First-principles data

With HSE06, we obtain for a (100)-oriented PtRh₄ surface (I4/m, No. 87) (film thickness 9.0 Å) (remark: doubtful: it includes the strain energy of another functional's geometry) a surface energy per unit area of 2.57 J m-2. Calculations on a (110)-oriented MnTlCs₂Cl₆ surface (Fm3̄m, No. 225) (film thickness 7.5 Å) with HSE06 (remark: doubtful: it includes the strain energy of another functional's geometry) yield a surface energy per unit area of 0.13 J m-2. With r²SCAN, we obtain for a (100)-oriented SnMgBaAs₂ surface (Cmc2₁, No. 36) (film thickness 9.1 Å) (remark: doubtful: it includes the strain energy of another functional's geometry) a surface energy per unit area of 0.58 J m-2. Calculations on the (11-20) surface of FrCrSe2 (R-3m) (5.8 Å film) with r²SCAN yield a surface energy per unit area of 0.37 J m-2. Calculations on a (100)-oriented ScGdGe surface (I4/mmm, No. 139) (film thickness 6.3 Å) with PBEsol yield a surface energy per unit area of 1.39 J m-2. With rev-vdW-DF2, we obtain for a (110)-oriented Al₃Rh₂Nb surface (P4/mmm, No. 123) (film thickness 6.2 Å) (remark: doubtful: it includes the strain energy of another functional's geometry) a surface energy per unit area of 2.14 J m-2. With r2SCAN+SOC, we obtain for a (112̄0)-oriented CaCsSbBr₆ surface (P312, No. 149) (film thickness 7.3 Å) (remark: doubtful: it includes the strain energy of another functional's geometry) a surface energy per unit area of 0.15 J m-2. Calculations on the (100) surface of Li2HgHF6 (C2/m) (5.6 Å film) with HSE03+SOC (remark: doubtful: it includes the strain energy of another functional's geometry) yield a surface energy per unit area of 0.15 J m-2.